First-principles data

transition-state theory on optB88-vdW//r2SCAN+rVV10 run on bare ruthenium(0001), reaction RuO4 → RuO3* + O* at a full inhibitor layer of CF3COOH (bound by CF3COOH → C2O2F3* + ½ H2; 6.3 per nm²), 1.57 nm² cell, gas at 10 Pa (remark: not checked against measurements; from a constrained structure, not a true saddle; the inhibitors move aside, over an unknown barrier; the rate leaves out the wait in a deeper state, so may be far too fast; the top may be a constrained point on the way into the layer; with estimated vibrations) finished: log10 of the net rate per site in s⁻¹ at 150 °C, for this reaction in the absence of competing ones = -32.7, log10 of the net rate per site in s⁻¹ at 250 °C, for this reaction in the absence of competing ones = -26.3, log10 of the net rate per site in s⁻¹ at 350 °C, for this reaction in the absence of competing ones = -22.0
transition-state theory on HSE06-D3(BJ)//r2SCAN+rVV10 run on amorphous Si₃N₄ with 4.3×10¹⁴ cm⁻² NH₂ and 4.3×10¹⁴ cm⁻² NH, reaction CoCp(CO)2 → Co(C5H5)(CO)* + CO (CoCp(CO)2 = dicarbonyl(cyclopentadienyl)cobalt), 1.16 nm² cell, gas at 10 Pa (remark: r2SCAN+rVV10 missed its lab check on sticking probabilities; a spin crossing wasn't calculated; its edge-sharing tetrahedra may be unusually reactive; its electronic state is in doubt; one patch of a glass that a learned potential made; the slab has a lower form; with estimated vibrations) finished: log10 of the net rate per site in s⁻¹ at 150 °C, for this reaction in the absence of competing ones = -7.0, log10 of the net rate per site in s⁻¹ at 250 °C, for this reaction in the absence of competing ones = -6.1, log10 of the net rate per site in s⁻¹ at 350 °C, for this reaction in the absence of competing ones = -5.4, log10 of the net rate per site in s⁻¹ at 450 °C, for this reaction in the absence of competing ones = -4.9
transition-state theory on r2SCAN+rVV10 run on bare tungsten(110), reaction Ta(NtBu)(NMe2)3 → C10H26N4Ta* + H* (by C-H scission; Ta(NtBu)(NMe2)3 = (tert-butylimido)tris(dimethylamido)tantalum) at a full inhibitor layer of butanethiol (bound by BuSH → C4H9* + S* + ½ H2; 2.7 per nm²), 1.48 nm² cell, gas at 10 Pa (remark: not checked against measurements; assumes that the H is carried off; with estimated vibrations) finished: log10 of the net rate per site in s⁻¹ at 150 °C, for this reaction in the absence of competing ones = -10.2, log10 of the net rate per site in s⁻¹ at 250 °C, for this reaction in the absence of competing ones = -9.6, log10 of the net rate per site in s⁻¹ at 350 °C, for this reaction in the absence of competing ones = -9.1
transition-state theory on HSE06-D3(BJ)//r2SCAN+rVV10 run on amorphous SiO₂ with 4.1 OH/nm², reaction O-H* + RuCpEt(CO)2 → O-RuEt(CO)2* + CpH (RuCpEt(CO)2 = dicarbonyl(cyclopentadienyl)(ethyl)ruthenium), 1.45 nm² cell, gas at 10 Pa (remark: r2SCAN+rVV10 missed its lab check on sticking probabilities; one patch of a glass that a learned potential made; the adsorbed and transition states count from slightly different forms of the surface; the reference surface relaxed to a lower form; the slab has a lower form; with estimated vibrations) finished: log10 of the net rate per site in s⁻¹ at 150 °C, for this reaction in the absence of competing ones = -10.1, log10 of the net rate per site in s⁻¹ at 250 °C, for this reaction in the absence of competing ones = -7.9, log10 of the net rate per site in s⁻¹ at 350 °C, for this reaction in the absence of competing ones = -6.4, log10 of the net rate per site in s⁻¹ at 450 °C, for this reaction in the absence of competing ones = -5.4
transition-state theory on optB88-vdW//r2SCAN+rVV10 run on amorphous HfO2 with 6.7 OH per nm², reaction Hf(NEtMe)4 → HfC12H32N4(H)* (in which the surface's O-H bond parts, with what it took from the surface in brackets; Hf(NEtMe)4 = tetrakis(ethylmethylamido)hafnium) at a full inhibitor layer of trimethoxy(propyl)silane (bound by Si(nPr)(OMe)3 + H* → SiC5H13O2* + CH4O; 2.5 per nm²), 1.19 nm² cell, gas at 10 Pa (remark: not checked against measurements; an unconfirmed saddle; one patch of a glass that a learned potential made; other bonds change too; the product can fall back, so it assumes a further step that takes 1 s; with estimated vibrations) finished: log10 of the net rate per site in s⁻¹ at 150 °C, for this reaction in the absence of competing ones = -19.3, log10 of the net rate per site in s⁻¹ at 250 °C, for this reaction in the absence of competing ones = -19.2, log10 of the net rate per site in s⁻¹ at 350 °C, for this reaction in the absence of competing ones = -19.3
transition-state theory on r2SCAN+rVV10 run on clean (001) surface of C54-type TiSi₂, reaction Ru(tmm)(CO)3 → Ru(CO)3* + tmm* (Ru(tmm)(CO)3 = tricarbonyl(trimethylenemethane)ruthenium) at a full inhibitor layer of bis(dimethylamino)dimethylsilane (bound by SiMe2(NMe2)2 → SiC4H12N* + C2H6N*; 1.3 per nm²), less one molecule per cell,, 1.57 nm² cell, gas at 10 Pa (remark: not checked against measurements; an upper limit; other bonds change too; the slab has a lower form; with estimated vibrations) finished: log10 of the net rate per site in s⁻¹ at 150 °C, for this reaction in the absence of competing ones = 4.2, log10 of the net rate per site in s⁻¹ at 250 °C, for this reaction in the absence of competing ones = 4.2, log10 of the net rate per site in s⁻¹ at 350 °C, for this reaction in the absence of competing ones = 4.1
transition-state theory on optB88-vdW//r2SCAN+rVV10 run on bare molybdenum(110), reaction Ru(EtCp)2 → Ru(EtCp)* + EtCp* (Ru(EtCp)2 = bis(ethylcyclopentadienyl)ruthenium) at a full inhibitor layer of 3-hexyne (bound by hexyne → C6H9* + ½ H2; 3.3 per nm²), less one molecule per cell,, 1.54 nm² cell, gas at 10 Pa (remark: not checked against measurements; a spectator ligand has slipped on or left its metal; from a constrained structure, not a true saddle; the inhibitors move aside, over an unknown barrier; the product can fall back, so it assumes a further step that takes 1 s; with estimated vibrations) finished: log10 of the net rate per site in s⁻¹ at 150 °C, for this reaction in the absence of competing ones = -19.9, log10 of the net rate per site in s⁻¹ at 250 °C, for this reaction in the absence of competing ones = -18.8, log10 of the net rate per site in s⁻¹ at 350 °C, for this reaction in the absence of competing ones = -18.1
transition-state theory on optB88-vdW//r2SCAN+rVV10 run on chlorine-passivated Si₀.₅Ge₀.₅(100)-(2×1) surface with a single Cl on every dimer atom, reaction BCl3 → BCl2* + Cl* (with further changes of bonds, opening one of the surface's Si-Ge bonds), 1.22 nm² cell, gas at 10 Pa (remark: r2SCAN+rVV10 missed its lab check on sticking probabilities; one random arrangement of the alloy; other bonds change too; the product can fall back, so it assumes a further step that takes 1 s) finished: log10 of the net rate per site in s⁻¹ at 150 °C, for this reaction in the absence of competing ones = -22.4, log10 of the net rate per site in s⁻¹ at 250 °C, for this reaction in the absence of competing ones = -20.7, log10 of the net rate per site in s⁻¹ at 350 °C, for this reaction in the absence of competing ones = -19.4, log10 of the net rate per site in s⁻¹ at 450 °C, for this reaction in the absence of competing ones = -18.5
transition-state theory on r2SCAN+rVV10 run on bare cobalt(0001), reaction [C5H7O2]* + MoCl5 → Cl* + [C5H7O2]MoCl4* at a full inhibitor layer of acetylacetone (enol) (bound by Hacac → C5H7O2* + ½ H2; 2.7 per nm²), 1.47 nm² cell, gas at 10 Pa (remark: not checked against measurements; each molecule is taken to wait as the bound ion; from a constrained structure, not a true saddle; the adsorbed precursor is ionized, so this holds only at about one per cell; the product can fall back, so it assumes a further step that takes 1 s; the rate leaves out the wait in a deeper state, so may be far too fast; the top may be a constrained point on the way into the layer; with estimated vibrations) finished: log10 of the net rate per site in s⁻¹ at 250 °C, for this reaction in the absence of competing ones = -3.9, log10 of the net rate per site in s⁻¹ at 400 °C, for this reaction in the absence of competing ones = -2.8, log10 of the net rate per site in s⁻¹ at 550 °C, for this reaction in the absence of competing ones = -3.4
transition-state theory on HSE06-D3(BJ)//r2SCAN+rVV10 run on hydroxylated monoclinic ZrO₂(1̄11) facet bearing 4.5 bridging OH groups per square nanometer, reaction O-[C4H12NSi]* + Hf(NMe2)4 → O-Hf(NMe2)3* + [C4H12NSi]NMe2* (Hf(NMe2)4 = tetrakis(dimethylamido)hafnium) at a full inhibitor layer of bis(dimethylamino)dimethylsilane (bound by SiMe2(NMe2)2 + H* → SiC4H12N* + C2H7N; 2.3 per nm²), 1.33 nm² cell, gas at 10 Pa (remark: not checked against measurements; from a constrained structure, not a true saddle; the final products' energy is unknown; the reference layer relaxed to a lower form; with estimated vibrations) finished: log10 of the net rate per site in s⁻¹ at 150 °C, for this reaction in the absence of competing ones = -49.5, log10 of the net rate per site in s⁻¹ at 250 °C, for this reaction in the absence of competing ones = -41.6, log10 of the net rate per site in s⁻¹ at 350 °C, for this reaction in the absence of competing ones = -36.2
transition-state theory on HSE06-D3(BJ)//r2SCAN+rVV10 run on amorphous TiO₂ with 4.1 OH/nm², reaction MoCl5 → MoCl4* + Cl* at a full inhibitor layer of 3-hexyne (bound by hexyne + H* → C6H11*; 2.7 per nm²), 1.46 nm² cell, gas at 10 Pa (remark: not checked against measurements; from a constrained structure, not a true saddle; its electronic state is in doubt; one patch of a glass that a learned potential made; the product can fall back, so it assumes a further step that takes 1 s; with estimated vibrations) finished: log10 of the net rate per site in s⁻¹ at 250 °C, for this reaction in the absence of competing ones = -5.7, log10 of the net rate per site in s⁻¹ at 400 °C, for this reaction in the absence of competing ones = -7.6, log10 of the net rate per site in s⁻¹ at 550 °C, for this reaction in the absence of competing ones = -8.8
transition-state theory on rev-vdW-DF2//r2SCAN+rVV10 run on bare Cu(111), reaction [CH3O3S]* + Ru(tmm)(CO)3 → [CH3O3S]Ru(tmm)(CO)2* + CO (Ru(tmm)(CO)3 = tricarbonyl(trimethylenemethane)ruthenium) at a full inhibitor layer of methanesulfonic acid (bound by MeSO3H → CH3SO3* + ½ H2; 5.4 per nm²), 1.48 nm² cell, gas at 10 Pa (remark: not checked against measurements; an unconfirmed saddle; the reference layer relaxed to a lower form; with estimated vibrations) finished: log10 of the net rate per site in s⁻¹ at 150 °C, for this reaction in the absence of competing ones = -19.0, log10 of the net rate per site in s⁻¹ at 250 °C, for this reaction in the absence of competing ones = -15.5, log10 of the net rate per site in s⁻¹ at 350 °C, for this reaction in the absence of competing ones = -13.1
transition-state theory on HSE06-D3(BJ)//r2SCAN+rVV10 run on Si(100)-(2×1), with one Cl on each dimer atom, reaction Cl* + SiMe3(NMe2) → NMe2* + SiMe3Cl (SiMe3(NMe2) = (dimethylamino)trimethylsilane), 1.18 nm² cell, gas at 10 Pa (remark: r2SCAN+rVV10 missed its lab check on sticking probabilities; a higher saddle may lie on the way) finished: log10 of the net rate per site in s⁻¹ at 150 °C, for this reaction in the absence of competing ones = -21.7, log10 of the net rate per site in s⁻¹ at 250 °C, for this reaction in the absence of competing ones = -18.3, log10 of the net rate per site in s⁻¹ at 350 °C, for this reaction in the absence of competing ones = -16.0, log10 of the net rate per site in s⁻¹ at 450 °C, for this reaction in the absence of competing ones = -14.3
transition-state theory on rev-vdW-DF2//r2SCAN+rVV10 run on amorphous Si₂N₂O surface model with NH₂, OH and NH groups at respective areal densities of 1.7, 3.4 and 3.4 nm⁻², reaction N-H* + PH2(tBu) → N-PH2* + isobutane (PH2(tBu) = (tert-butyl)phosphine), 1.18 nm² cell, gas at 10 Pa (remark: this method missed its lab check on sticking probabilities; its edge-sharing tetrahedra may be unusually reactive; one patch of a glass that a learned potential made; the slab has a lower form; with estimated vibrations) finished: log10 of the net rate per site in s⁻¹ at 150 °C, for this reaction in the absence of competing ones = -31.3, log10 of the net rate per site in s⁻¹ at 250 °C, for this reaction in the absence of competing ones = -25.4, log10 of the net rate per site in s⁻¹ at 350 °C, for this reaction in the absence of competing ones = -21.4, log10 of the net rate per site in s⁻¹ at 450 °C, for this reaction in the absence of competing ones = -18.5
transition-state theory on HSE06-D3(BJ)//r2SCAN+rVV10 run on Ge(100)-(2×1) with two H per dimer, one on each dimer atom, reaction Ge-H* + GeH4 → Ge-GeH3* + H2, 1.28 nm² cell, gas at 10 Pa (remark: r2SCAN+rVV10 missed its lab check on sticking probabilities; other bonds change too) finished: log10 of the net rate per site in s⁻¹ at 150 °C, for this reaction in the absence of competing ones = -16.7, log10 of the net rate per site in s⁻¹ at 250 °C, for this reaction in the absence of competing ones = -13.1, log10 of the net rate per site in s⁻¹ at 350 °C, for this reaction in the absence of competing ones = -10.6, log10 of the net rate per site in s⁻¹ at 450 °C, for this reaction in the absence of competing ones = -8.8
transition-state theory on optB88-vdW//r2SCAN+rVV10 run on bare TiN(100), reaction [C4H9O3P]H* + Hf(NMe2)4 → [C4H9O3P]Hf(NMe2)3* + HNMe2 (Hf(NMe2)4 = tetrakis(dimethylamido)hafnium) at a full inhibitor layer of butylphosphonic acid (bound by BuPO3H2 → PC4H10O3* + ½ H2; 5.6 per nm²), 1.78 nm² cell, gas at 10 Pa (remark: not checked against measurements; from a constrained structure, not a true saddle; its electronic state is in doubt; the final products' energy is unknown; with estimated vibrations) finished: log10 of the net rate per site in s⁻¹ at 150 °C, for this reaction in the absence of competing ones = -80.6, log10 of the net rate per site in s⁻¹ at 250 °C, for this reaction in the absence of competing ones = -66.7, log10 of the net rate per site in s⁻¹ at 350 °C, for this reaction in the absence of competing ones = -57.1